DFT results

1. tetragonal sodium magnesium arsenide (NaMgAs) in P4/nmm: DFT (LDA) theoretical direct band gap 1.067 eV
2. cubic Mo-Au compound MoAu3 in Fm-3m: DFT (LDA) (remark: not the ground state; doubtful) N(E) within ~0.4 eV of E_F 0.993 states/eV per atom, spin polarization near the Fermi level 14.52 %